DFT results

When Fe5Ru [C2/m] is calculated with MACE-MPA-0 (machine-learned potential), the formation energy is 0.06 eV/atom.
We ran PET-OMAD-S (machine-learned potential) on Ge3SnS3Se [R3m] and found that its formation energy is -0.31 eV/atom.
We ran SevenNet-0 (machine-learned potential) on MgHgO2 [R-3m] and found that its formation energy is -1.51 eV/atom.
When HfPt3S8 [P-3m1] is calculated with PET-OMat-S (machine-learned potential) (remark: doubtful: it includes the strain energy of another functional's geometry), the formation energy is -0.67 eV/atom.